Calculated properties

SiO<sub>2</sub>(101) (α-cristobalite, 4.9 single silanols/nm²), band of the C-C stretch of CH2 bonded to two C (mixed with the rock of CH2 bonded to two C; the 2nd highest in wavenumber of 4 such; one mode per cell) at the reacting site after the step O-H* + Ir(EtCp)(cod) → O-Ir(cod)* + EtCpH (cod = 1,5-cyclooctadiene), in-plane cell area of 1.6 nm²
functional: r2SCAN+rVV10
remark: the product may have lower forms
mean bond distance of the stretching bonds: 1.528 Å
Cartesian interatomic force constant along the bond: 17.2 eV/Å²
participation of the named motion in the band: 28 %